DFT results

We ran PBE+D3(BJ) on a neutral Se vacancy (next to 3 V) in VNbSe$_{4}$ in P-6m2, No. 187 (24-atom cell, from the pure elements) and found that its formation energy is 2.1 eV.

When a neutral P vacancy (next to 4 In) in In$_{3}$AlP$_{4}$ in Pmm2, No. 25 (32-atom cell) is calculated with DFT-PBEsol (remark: doubtful: the moment doesn't fit the electron count, so bands are partly filled on this k-mesh), the net spin moment of the cell is 0.607 μB and the largest spin moment on one atom is 0.082 μB.

We ran revPBE on the (11-20) surface of AgInTe2 in R3m (6.6 Å film) and found that its electron affinity is 4.3 eV.

We ran DFT-PBE on a (11-20)-oriented surface of In$_{2}$Bi in P-6m2, No. 187 (5.4 Å film) and found that its surface energy is 0.3 J/m².

When a (010)-oriented surface of CoNiGeSi in Pmc2$_{1}$, No. 26 (17.4 Å film) is calculated with DFT-PBE, the work function is 4.2 eV.

When the (001) surface of HfTe2 in Fd-3m (5.6 Å film) is calculated with DFT-r2SCAN, the ionization energy is 5.3 eV.

When a sheet of Mo4SeS3Te4 is calculated with DFT-PBE, the formation energy is -0.5 eV per atom.

We ran DFT-PBE on a two-dimensional structure of BiSbSTe$_{2}$ and found that its calculated band gap is 0.9 eV.

We ran PET-MAD-S 1.6 (machine-learned potential) on the (110) surface of zinc-blende CdTe in F-43m (9.2 Å film) and found that its surface energy is 0.3 J/m².

We ran PET-OMat-S+D3(BJ) (machine-learned potential) on a sheet of InS in C2/m (3 layers) and found that its cleavage energy is 0.6 J/m².

When a (110)-oriented surface of YCu in Pm-3m, No. 221 (12.3 Å film) is calculated with DFT-PBE, the density of states within about 0.2 eV of the Fermi level is 0.794 states/eV per atom.

We ran DFT-PBEsol on the (001) surface of K2MnF4 in I4/mmm (19.7 Å film) and found that its ionization energy is 2.0 eV.

When a (110)-oriented surface of RbKCl$_{2}$ in P4/mmm, No. 123 (12.5 Å film) is calculated with DFT (LDA), the calculated smallest direct gap is 4.825 eV.

We ran r2SCAN+rVV10 on a (010)-oriented surface of zirconium diphosphide in Pnma, No. 62 (3.5 Å film) (remark: doubtful: it includes the strain energy of another functional's geometry) and found that its surface energy is 1.3 J/m².

When a (11-20)-oriented surface of Ga$_{2}$NP in P3m1, No. 156 (7.0 Å film) is calculated with DFT-PBE, the electron affinity is 4.2 eV.

We ran r2SCAN+D3(BJ) on substitutional As on the S site (site 1 of 2) in In$_{2}$SeS in R3m, No. 160 (1 in 8) and found that its lattice constant a is 3.986 Å, its lattice constant c is 48.82 Å, its mean distance from the doped site to its 3 nearest neighbours is 2.579 Å and its change in volume per atom is 0.222 %.

When a two-dimensional structure of Ga$_{2}$TeSe in P3m1, No. 156 (1 layer) is calculated with DFT-r2SCAN (remark: doubtful), the ionization energy is 5.7 eV.

We ran DFT-HSE06 on the (11-20) surface of Mg4SSe3 in R3m (10.3 Å film) and found that its calculated smallest direct gap is 3.879 eV.

We ran DFT (LDA) on the (001) surface of moganite (SiO2) in C2/c (13.7 Å film) and found that its ionization energy is 7.1 eV. Experimentally, SiO2 (amorphous) has an ionisation energy of 9.4 eV.

When a two-dimensional structure of InAlSeTe is calculated with WC, the calculated band gap is 0.6 eV.

We ran DFT-PBEsol on Fe substituting for W in TaW in Cmmm (25% Fe) and found that its density of states within about 0.4 eV of the Fermi level is 0.695 states/eV per atom, its spin polarisation near the Fermi level is 14.90 %, its net spin moment of the cell is 0.672 μB and its largest spin moment on one atom is 1.060 μB.

We ran DFT-PBE on HfZrTi2O8 in C222 and found that its mean distance from Zr to its 6 nearest neighbours is 2.089 Å.

We ran r2SCAN+D3(BJ) on ZrSSe in P3m1, No. 156 and found that its lattice constant a is 3.727 Å and its lattice constant c is 6.012 Å.

We ran DFT-PBEsol on a (110)-oriented surface of Co$_{2}$PtAl in Pmmm, No. 47 (6.4 Å film) and found that its surface energy is 1.8 J/m².

We ran PET-MAD-S 1.6 (machine-learned potential) on LaThW$_{2}$B$_{8}$ in Amm2, No. 38 and found that its shear modulus (Hill average) is 175.4 GPa, its Young's modulus (Hill average) is 407.7 GPa, its highest zone-centre vibration of the computed cell is 840.1 cm⁻¹, its energy of mixing from ThWB4 and LaWB4 in the Cmmm structure is -5.093 meV/atom, its Poisson's ratio (Hill average) is 0.162 and its longitudinal speed of sound in a polycrystal is 6.557 km/s.

We ran DFT-PBEsol on Mn$_{3}$InC in Pm-3m, No. 221 and found that its density of states within about 0.4 eV of the Fermi level is 0.946 states/eV per atom, its spin polarisation near the Fermi level is -29.98 %, its shear modulus (Hill average) is 122.0 GPa, its Young's modulus (Hill average) is 307.4 GPa, its elastic constant C11 is 408.0 GPa and its elastic constant C12 is 115.2 GPa.

We ran DFT-HSE06 on In$_{2}$GaP$_{3}$ in P3m1, No. 156 and found that its calculated widest gap near the Fermi level is 1.475 eV and its calculated gap between filled and empty levels is 1.475 eV.

When a (001)-oriented surface of GeSnO$_{4}$ in P2$_{1}$/c, No. 14 (5.1 Å film) is calculated with PBE+D3 (remark: doubtful: it includes the strain energy of another functional's geometry), the surface energy is 1.5 J/m².

When cubic caesium silver bismuth bromide is calculated with DFT-PBEsol, the volume is 35 Å³ per atom.

We ran DFT-PBE on SnSi3 in Fmm2 and found that its calculated smallest direct gap is 0.344 eV.

We ran HSE06@PBE on a sheet of PbSnO2 in P21/m (1 layer) and found that its ionization energy is 5.3 eV.

We ran HSE06@PBE on a (10-10)-oriented film of indium monoarsenide (about 8 Å thick, with Sb for the outermost As) and found that its calculated band gap is 0.7 eV.